* ordered Cd0.2Zn0.8S [I-4m2, #119]: Stillinger-Weber (force field) volume 20.7 Å3/atom
* ordered CdS0.75Te0.25 [Amm2, #38]: Stillinger-Weber (force field) volume 26.9 Å3/atom
* PbSn2Cs3I9 [P-3m1, #164]: DFT-r2SCAN volume 49.1 Å3/atom
* ordered Hg0.5Zn0.5O [P3m1, #156]: DFT-PBEsol volume 14.2 Å3/atom